## Si in place of one Rh atom 0.8 Å below the Si-terminated MnP-type RhSi(011) surface, axes b < a < c
r²SCAN+rVV10 on rescaled rev-vdW-DF2 geometries results
remark: the same calculation in rev-vdW-DF2 missed its lab check on pure metals; metastable, as a structure with a displaced host atom lies lower
reaction energy ΔE for host + Si(s) → Si-substituted host + Rh(s): 2.04 eV

## Al in place of one Si atom 5.4 Å below the Si-terminated C49-TiSi2(021) surface, axes a < c < b
rev-vdW-DF2 results
remark: this method missed its lab check on pure metals; the real surface would probably be partly covered by its own adatoms
reaction energy ΔE for host + Al(s) → Al-substituted host + Si(s): 0.35 eV

## one In atom filling a monovacancy 2.1 Å beneath the Mo(110) surface
BEEF-vdW on rescaled rev-vdW-DF2 geometries results
remark: the same calculation in rev-vdW-DF2 missed its lab check on pure metals
E_form(In_Mo) with respect to InH₃(g) − 3/2 H₂(g) and solid Mo: -0.75 eV
E_segr from a like site at 4.4 Å depth to this site (negative if exothermic): 0.21 eV

## Ru in place of one Rh atom 3.7 Å below the Rh(100) surface
RPBE on rescaled rev-vdW-DF2 geometries results
remark: the same calculation in rev-vdW-DF2 missed its lab check on pure metals
reaction energy ΔE for host + Ru(s) → Ru-substituted host + Rh(s): 0.07 eV

## one C atom filling a single Sc vacancy in the top atomic layer of the Sc-terminated (010) facet of ScSi, axes c < a < b, C relaxes off the site
r²SCAN+rVV10 on rescaled rev-vdW-DF2 geometries results
remark: the same calculation in rev-vdW-DF2 missed its lab check on pure metals
substitutional incorporation energy (C supplied by gaseous CH₄ minus 2 H₂, displaced Sc going to crystalline Sc): 4.91 eV

## one Pt atom filling a monovacancy 4.4 Å beneath the Ir(111) surface
RPBE on rescaled rev-vdW-DF2 geometries results
remark: the same calculation in rev-vdW-DF2 missed its lab check on pure metals
reaction energy ΔE for host + Pt(s) → Pt-substituted host + Ir(s): 0.22 eV

## one Sb atom filling a monovacancy 2.4 Å beneath the Al(111) surface
r²SCAN+rVV10 on rescaled rev-vdW-DF2 geometries results
remark: the same calculation in rev-vdW-DF2 missed its lab check on pure metals
E_form(Sb_Al) with respect to SbH₃(g) − 3/2 H₂(g) and solid Al: -0.18 eV
E_segr from a like site at 4.7 Å depth to this site (negative if exothermic): -0.08 eV

## Sb in place of one N atom 4.3 Å below the TiN(100) surface
BEEF-vdW on rescaled rev-vdW-DF2 geometries results
remark: the same calculation in rev-vdW-DF2 missed its lab check on pure metals; run without spin, though it may be magnetic
substitution energy (Sb taken from gaseous SbH3 minus 3/2 H2, N returned to gaseous NH3 minus 3/2 H2): 8.80 eV

## As in place of one Al atom in the top plane of the Al/Co-terminated CoAl(110) surface
RPBE on rescaled rev-vdW-DF2 geometries results
remark: the same calculation in rev-vdW-DF2 missed its lab check on pure metals
E_form(As_Al) with respect to AsH₃(g) − 3/2 H₂(g) and solid Al: -0.60 eV
E_segr from a like site at 4.1 Å depth to this site (negative if exothermic): -1.62 eV

## As substituting for one Al atom in the top layer of Al/Ni-terminated NiAl(110)
BEEF-vdW on rescaled rev-vdW-DF2 geometries results
remark: the same calculation in rev-vdW-DF2 missed its lab check on pure metals
E_form(As_Al) with respect to AsH₃(g) − 3/2 H₂(g) and solid Al: -0.49 eV
E_segr from a like site at 4.2 Å depth to this site (negative if exothermic): -1.53 eV

## one Ge atom filling a single Nb vacancy 4.1 Å beneath the Si-terminated (101̄2) facet of NbSi₂
BEEF-vdW on rescaled rev-vdW-DF2 geometries results
remark: the same calculation in rev-vdW-DF2 missed its lab check on pure metals
reaction energy ΔE for host + Ge(s) → Ge-substituted host + Nb(s): 4.48 eV

## Al in place of one Ni atom in the top plane of the Ni-terminated δ-Ni2Si(100) surface, axes b < a < c
rev-vdW-DF2 results
remark: this method missed its lab check on pure metals; the clean slab may be magnetic
substitution energy ΔE_sub (Al source: solid Al, Ni sink: bulk ferromagnetic Ni): -0.31 eV